GdCuGe in P63/mmc, (11-20) surface, 8.4 Å film by SOGGA → work function 3.76 eV
HfSi2C3 in P3m1, In substituting for Si (site 3 of 4), 1 in 16 by DFT (PBEsol) → substitution energy 3.41 eV